Computed values

TaNi5Cu2 in I4/mmm
functional: r2SCAN meta-GGA
modulus of rigidity (G): 88 GPa
tensile modulus: 231 GPa

Mn7Ni9 in I4/mmm
functional: r2SCAN meta-GGA
modulus of rigidity (G): 91 GPa
tensile modulus: 229 GPa

Zr4AsTe5 in R-3m
functional: r2SCAN meta-GGA
modulus of rigidity (G): 18 GPa
tensile modulus: 44 GPa

SrAs2S4 in P1, #1
functional: r2SCAN+rVV10
modulus of rigidity (G): 10 GPa
tensile modulus: 26 GPa

thortveitite-type Cd2As2O7
functional: r2SCAN meta-GGA
modulus of rigidity (G): 36 GPa
tensile modulus: 96 GPa

Zr4BN in Imma, #74
functional: r2SCAN meta-GGA
modulus of rigidity (G): 64 GPa
tensile modulus: 164 GPa

NbPt2 in Immm, #71
functional: r2SCAN meta-GGA
modulus of rigidity (G): 114 GPa
tensile modulus: 299 GPa

YTaGe in P4/nmm, #129
functional: GGA-PBEsol
modulus of rigidity (G): 48 GPa
tensile modulus: 125 GPa

Hf5O2N5 in C2/m, #12
functional: r2SCAN meta-GGA
modulus of rigidity (G): 144 GPa
tensile modulus: 364 GPa

LiCaPd in Pnma, #62
functional: r2SCAN meta-GGA
modulus of rigidity (G): 20 GPa
tensile modulus: 51 GPa

Co9Ge4B2 in I-42m, #121
functional: r2SCAN meta-GGA
modulus of rigidity (G): 94 GPa
tensile modulus: 244 GPa

Sc2SnO5 in Amm2, #38
functional: r2SCAN meta-GGA
modulus of rigidity (G): 66 GPa
tensile modulus: 175 GPa

Mg4VO5 in C2/m, #12
functional: r2SCAN+U
modulus of rigidity (G): 129 GPa
tensile modulus: 310 GPa

ZrCuSn2 in P4/nmm
functional: r2SCAN meta-GGA
modulus of rigidity (G): 48 GPa
tensile modulus: 123 GPa

Zn5Te4Se in P3m1, #156
functional: r2SCAN meta-GGA
modulus of rigidity (G): 25 GPa
tensile modulus: 65 GPa

Ni3Cu5 in R-3m, #166
functional: r2SCAN meta-GGA
modulus of rigidity (G): 73 GPa
tensile modulus: 192 GPa